First-principles data

Crystal; System; Theory; Remark; Result
oxygen-vacancy–nitrogen complex near the interface of an amorphous SiO2 film on amorphous InGaZnO4; 3.3 Å into the amorphous InGaZnO4 from interface 1; HSE; "one site in one model; its depth differs with its charge"; "total spin magnetic moment (q = +1) 0.00 μB; shortest bond length of the N atom, to O, charge state +1 1.471 Å; partial charge of the nitrogen atom from intrinsic atomic orbitals, charge state +1 -0.86 e"
one Ar atom on free-standing graphene with a divacancy whose 4 rim atoms are replaced by N; in its physisorption well; r²SCAN+rVV10; -; total spin magnetic moment 0.00 μB
O vacancy in the vicinity of the a-InGaZn4O7/a-Al2O3 interface; 3.9 Å into the amorphous Al2O3 from interface 2, at a site bonded to 4 Al; HSE; one site in one model; "total spin magnetic moment (q = +2) 0.00 μB; shortest Al-Al distance across the vacancy in charge state +2 3.13 Å"
single Si vacancy in the near-interface region of HfO2 on (001)-oriented Si; 1.7 Å into the Si from interface 1, the upper (001) face of Si against HfO2, at a site bonded to 4 Si; HSE; one site in one model; "total spin magnetic moment (q = +2) 0.00 μB; shortest Si-Si distance across the vacancy in charge state +2 2.72 Å"